Computed values

| Crystal | System | Functional | Remark | Nuclear quadrupole coupling constant C_Q of ¹⁷O [MHz] | Asymmetry parameter of the nuclear quadrupole interaction |
|---|---|---|---|---|---|
| a-InGaZnO₄ | O atom (bonded to 1 In, 1 Ga and 1 Zn; 3.46 Å from the defect) at an O vacancy (charge 0; the missing O was bonded to 2 Ga and 1 Zn; nearest metals Ga at 1.6 Å, Zn at 1.6 Å, Ga at 1.7 Å, Zn at 3.1 Å and In at 3.3 Å) | r2SCAN | such values missed their lab check; a learned potential made the glass | 4.19 | 0.27 |